Computed values

At the r2SCAN level, CaRh3GaSn (P-6m2) shows a formation energy from the elements of -0.62 eV/atom. At the r2SCAN level, ZrNi2Rh (P4/mmm) shows a formation energy from the elements of -0.55 eV/atom. At the r2SCAN level, ScMgAg (Pnma) shows a formation energy from the elements of -0.17 eV/atom. According to r2SCAN+rVV10, Ac2SeCl2 (R-3m) has a formation energy from the elements of -2.33 eV/atom. At the r2SCAN level, Sc3FePd2 (P4/mmm) shows a formation energy from the elements of -0.59 eV/atom. According to r2SCAN, Mg3RhCu2In3 (P-62m) has a formation energy from the elements of -0.19 eV/atom. According to r2SCAN+rVV10, KLiSn2Cl6 (P1) has a formation energy from the elements of -1.59 eV/atom. According to r2SCAN+rVV10, Cs3YSc2Te6 (C2/m) has a formation energy from the elements of -1.54 eV/atom.